Calculated properties

Formula  Space group  System  Functional  Result
FeGeNb  Pnma  -  DFT (PBEsol)  formation energy per atom -0.45 eV atom⁻¹
AlMg2Y3  P-3m1  magnesium-site gold (AuMg), site fraction 1/12  optB88-vdW  average DOS within approximately ±0.4 eV of the Fermi level 0.871 states/eV per atom
Ga4Ir4Sr3  I-42m  gallium-site silicon (SiGa), site fraction 1/12  r2SCAN meta-GGA  lattice parameter a 7.734 Å; length of lattice vector c 7.736 Å; average distance from the dopant site to its 4 nearest neighbors 2.405 Å; relative variation of the volume per atom -0.631 %
Zr3S2Se4  -  Sb substituting for Se (site 1 of 2) in a sheet, 1 in 12  HSE06 hybrid DFT  calculated largest energy gap near the Fermi level 0.530 eV; calculated gap between the highest occupied and lowest unoccupied levels 0.000 eV